DFT results

BeO (P63mc), I1 stacking fault on (0001), under 2% compressive biaxial strain in the plane, repeated every 51 Å
functional: TASK on r²SCAN geometries
remark: not checked against measurements
theoretical bandgap narrowing: 0.033 eV
valence band maximum relative to that of the perfect crystal: 0.022 eV
conduction-band-edge shift with respect to the defect-free crystal, ΔE_CBM: -0.011 eV

aluminum antimonide (#216), extrinsic (extra-plane) stacking fault on (111), with a periodicity of 46 Å
functional: HSE06 on r²SCAN geometries
theoretical bandgap narrowing: 0.026 eV
valence band maximum relative to that of the perfect crystal: 0.021 eV
conduction-band-edge shift with respect to the defect-free crystal, ΔE_CBM: -0.004 eV
theoretical band gap of the perfect crystal: 1.767 eV

indium arsenide (#186), I_2 stacking fault on (0001), with a periodicity of 50 Å
functional: HSE06 on r²SCAN geometries
remark: a shift away from the gap comes only from the repetition
theoretical bandgap narrowing: 0.007 eV
valence band maximum relative to that of the perfect crystal: -0.005 eV
conduction-band-edge shift with respect to the defect-free crystal, ΔE_CBM: -0.013 eV

InP (F-43m), extrinsic stacking fault on (111), repeated every 55 Å
functional: TASK on r²SCAN geometries
remark: not checked against measurements; a shift away from the gap comes only from the repetition
theoretical bandgap narrowing: -0.006 eV
valence band maximum relative to that of the perfect crystal: 0.007 eV
conduction-band-edge shift with respect to the defect-free crystal, ΔE_CBM: 0.013 eV

cadmium sulfide (#186), (10-10) IDB*, 3% out-of-plane tensile strain, with work against the resulting constant stress counted in the energy, periodic array with 30 Å spacing
functional: TASK on r²SCAN geometries
remark: not checked against measurements; a shift away from the gap comes only from the repetition
theoretical bandgap narrowing: -0.009 eV
valence band maximum relative to that of the perfect crystal: 0.008 eV
conduction-band-edge shift with respect to the defect-free crystal, ΔE_CBM: 0.018 eV

gallium phosphide (#216), extrinsic (extra-plane) stacking fault on (111), with a periodicity of 50 Å
functional: TASK on r²SCAN geometries
remark: not checked against measurements
theoretical bandgap narrowing: 0.021 eV
valence band maximum relative to that of the perfect crystal: 0.017 eV
conduction-band-edge shift with respect to the defect-free crystal, ΔE_CBM: -0.004 eV

silicon carbide (#186), (6,2) DSSF on (0001), 4H polytype, Zhdanov symbol read towards the Si-terminated face, out-of-plane strain of −3% (compressive), enthalpy at that constant stress, fault-fault separation of 49 Å
functional: r2SCAN
remark: not checked against measurements
theoretical bandgap narrowing: 0.735 eV
valence band maximum relative to that of the perfect crystal: 0.020 eV
conduction-band-edge shift with respect to the defect-free crystal, ΔE_CBM: -0.715 eV

gallium arsenide (#216), twin lamella with a thickness of 3d (d = interplanar spacing) on (111), both boundaries taken together, periodic images 59 Å apart
functional: HSE06 on r²SCAN geometries
remark: not checked against measurements; a shift away from the gap comes only from the repetition
theoretical bandgap narrowing: 0.006 eV
valence band maximum relative to that of the perfect crystal: 0.015 eV
conduction-band-edge shift with respect to the defect-free crystal, ΔE_CBM: 0.010 eV

zinc selenide (#216), anti-phase boundary on the (110) plane, laterally translated relative to the ideal structure, repeat distance of 30 Å
functional: r2SCAN
remark: not checked against measurements
theoretical bandgap narrowing: 1.064 eV
valence band maximum relative to that of the perfect crystal: 0.677 eV
conduction-band-edge shift with respect to the defect-free crystal, ΔE_CBM: -0.388 eV

silicon (#227), extrinsic (extra-plane) stacking fault on (111), with a periodicity of 50 Å
functional: r2SCAN
remark: not checked against measurements; a shift away from the gap comes only from the repetition
theoretical bandgap narrowing: 0.021 eV
valence band maximum relative to that of the perfect crystal: 0.050 eV
conduction-band-edge shift with respect to the defect-free crystal, ΔE_CBM: 0.029 eV

ZnTe (F-43m), coherent twin boundary on (111), a rotation twin, under 2% compressive biaxial strain in the plane, repeated every 36 Å
functional: r2SCAN
remark: not checked against measurements; a shift away from the gap comes only from the repetition
theoretical bandgap narrowing: 0.000 eV
valence band maximum relative to that of the perfect crystal: 0.005 eV
conduction-band-edge shift with respect to the defect-free crystal, ΔE_CBM: 0.005 eV

aluminum nitride (#186), (11-20) IDB*, with a periodicity of 30 Å
functional: r2SCAN
remark: not checked against measurements
theoretical bandgap narrowing: 0.103 eV
valence band maximum relative to that of the perfect crystal: 0.095 eV
conduction-band-edge shift with respect to the defect-free crystal, ΔE_CBM: -0.008 eV